| Compound | Space group | Method | Remark | Result |
|---|---|---|---|---|
| TiSe | Pnma | r²SCAN | may be too low, without LO-TO splitting | maximum phonon frequency 300 cm-1 |
| Ba3CoSn2O9 | P-3m1, #164 | r²SCAN+U | - | maximum phonon frequency 754 cm-1; ωLO,max at Γ 752 cm-1; mean vibrational frequency 280 cm-1; Debye temperature from the mean phonon frequency 537 K; largest frequency gap in the phonon band structure 0 cm-1; ZPE 52.1 meV/atom |
| MgHgS2 | Pmc21 | r²SCAN | - | maximum phonon frequency 387 cm-1; ωLO,max at Γ 385 cm-1; mean vibrational frequency 196 cm-1; Debye temperature from the mean phonon frequency 376 K; largest frequency gap in the phonon band structure 19 cm-1; ZPE 36.5 meV/atom |
| strontium fluorapatite (Sr5(PO4)3F) | - | r²SCAN | - | maximum phonon frequency 1106 cm-1; ωLO,max at Γ 1106 cm-1; mean vibrational frequency 412 cm-1; Debye temperature from the mean phonon frequency 790 K; largest frequency gap in the phonon band structure 344 cm-1; ZPE 76.6 meV/atom |
| BiMn(AsO4)2 | I-4m2, #119 | r²SCAN+U | has imaginary modes; may be too low, without LO-TO splitting | maximum phonon frequency 854 cm-1 |
| SbSBr | Pnma | r²SCAN+rVV10 | - | maximum phonon frequency 333 cm-1; ωLO,max at Γ 333 cm-1; mean vibrational frequency 146 cm-1; Debye temperature from the mean phonon frequency 280 K; largest frequency gap in the phonon band structure 41 cm-1; ZPE 27.1 meV/atom |
| ZrTi2Ga4 | I4/mmm, #139 | r²SCAN | - | maximum phonon frequency 329 cm-1; mean vibrational frequency 180 cm-1; Debye temperature from the mean phonon frequency 346 K; largest frequency gap in the phonon band structure 0 cm-1; ZPE 33.5 meV/atom; specific heat at constant volume at 298 K 0.349 kJ/(kg K) |
| silver sulfite | P2_1/c, #14 | r²SCAN | - | maximum phonon frequency 1030 cm-1; ωLO,max at Γ 1030 cm-1; mean vibrational frequency 334 cm-1; Debye temperature from the mean phonon frequency 641 K; largest frequency gap in the phonon band structure 257 cm-1; ZPE 62.1 meV/atom |
| Cu2Sc2Ge4O13 | P2_1/m, #11 | r²SCAN | - | maximum phonon frequency 1013 cm-1; ωLO,max at Γ 1013 cm-1; mean vibrational frequency 396 cm-1; Debye temperature from the mean phonon frequency 761 K; largest frequency gap in the phonon band structure 118 cm-1; ZPE 73.7 meV/atom |
| La2OS2 | Pnma, #62 | r²SCAN | - | maximum phonon frequency 475 cm-1; ωLO,max at Γ 475 cm-1; mean vibrational frequency 200 cm-1; Debye temperature from the mean phonon frequency 384 K; largest frequency gap in the phonon band structure 0 cm-1; ZPE 37.3 meV/atom |
| bixbyite-type thulium(III) sulfide | - | r²SCAN | - | maximum phonon frequency 343 cm-1; ωLO,max at Γ 341 cm-1; mean vibrational frequency 188 cm-1; Debye temperature from the mean phonon frequency 361 K; largest frequency gap in the phonon band structure 36 cm-1; ZPE 35.0 meV/atom |
| anti-CdI2-type tantalum hemicarbide | - | r²SCAN | - | maximum phonon frequency 684 cm-1; mean vibrational frequency 321 cm-1; Debye temperature from the mean phonon frequency 615 K; largest frequency gap in the phonon band structure 381 cm-1; ZPE 59.6 meV/atom; specific heat at constant volume at 298 K 0.158 kJ/(kg K) |
| NaLi2AcBi2 | P-3m1, #164 | r²SCAN+rVV10 | - | maximum phonon frequency 332 cm-1; ωLO,max at Γ 325 cm-1; mean vibrational frequency 155 cm-1; Debye temperature from the mean phonon frequency 297 K; largest frequency gap in the phonon band structure 60 cm-1; ZPE 28.8 meV/atom |
| zinc-blende cadmium oxide | - | r²SCAN | may be too low, without LO-TO splitting | maximum phonon frequency 486 cm-1 |
| Ba2Ca2P2O | I4/mmm | r²SCAN+rVV10 | - | maximum phonon frequency 441 cm-1; ωLO,max at Γ 411 cm-1; mean vibrational frequency 183 cm-1; Debye temperature from the mean phonon frequency 351 K; largest frequency gap in the phonon band structure 14 cm-1; ZPE 34.1 meV/atom |
| YNi4Si | Cmmm, #65 | r²SCAN | - | maximum phonon frequency 402 cm-1; mean vibrational frequency 204 cm-1; Debye temperature from the mean phonon frequency 392 K; largest frequency gap in the phonon band structure 52 cm-1; ZPE 38.0 meV/atom; specific heat at constant volume at 298 K 0.389 kJ/(kg K) |
| Ag3P2O7 | Imma | r²SCAN | may be too low, without LO-TO splitting | maximum phonon frequency 1133 cm-1 |
| CuV(PO4)2 | P2_1/m, #11 | r²SCAN | - | maximum phonon frequency 1246 cm-1; ωLO,max at Γ 1244 cm-1; mean vibrational frequency 493 cm-1; Debye temperature from the mean phonon frequency 947 K; largest frequency gap in the phonon band structure 139 cm-1; ZPE 91.8 meV/atom |
| DyPdPb | P-62m, #189 | r²SCAN | - | maximum phonon frequency 163 cm-1; mean vibrational frequency 94 cm-1; Debye temperature from the mean phonon frequency 181 K; largest frequency gap in the phonon band structure 0 cm-1; ZPE 17.5 meV/atom; specific heat at constant volume at 298 K 0.154 kJ/(kg K) |
| barium orthogermanate | P2_1/m, #11 | r²SCAN | - | maximum phonon frequency 759 cm-1; ωLO,max at Γ 759 cm-1; mean vibrational frequency 288 cm-1; Debye temperature from the mean phonon frequency 553 K; largest frequency gap in the phonon band structure 216 cm-1; ZPE 53.6 meV/atom |
| MgNiMn3O8 | R-3m, #166 | r²SCAN+U | - | maximum phonon frequency 679 cm-1; ωLO,max at Γ 666 cm-1; mean vibrational frequency 422 cm-1; Debye temperature from the mean phonon frequency 810 K; largest frequency gap in the phonon band structure 0 cm-1; ZPE 78.5 meV/atom |
| Hf2TeS6 | C2/m, #12 | r²SCAN+rVV10 | - | maximum phonon frequency 332 cm-1; ωLO,max at Γ 329 cm-1; mean vibrational frequency 198 cm-1; Debye temperature from the mean phonon frequency 380 K; largest frequency gap in the phonon band structure 0 cm-1; ZPE 36.8 meV/atom |
| YCo2Si2 | I4/mmm, #139 | r²SCAN | - | maximum phonon frequency 410 cm-1; mean vibrational frequency 265 cm-1; Debye temperature from the mean phonon frequency 509 K; largest frequency gap in the phonon band structure 92 cm-1; ZPE 49.3 meV/atom; specific heat at constant volume at 298 K 0.409 kJ/(kg K) |
| Ba2TiSnO6 | Fm-3m, #225 | r²SCAN | - | maximum phonon frequency 755 cm-1; mean vibrational frequency 305 cm-1; Debye temperature from the mean phonon frequency 585 K; largest frequency gap in the phonon band structure 134 cm-1; ZPE 56.7 meV/atom; specific heat at constant volume at 298 K 0.379 kJ/(kg K) |